First-principles data

triclinic MgAuF5 (P-1, #2), neutral Au-on-Mg antisite, 28 atoms per supercell; DFT-PBEsol; computed energy gap between occupied and unoccupied states 0.434 eV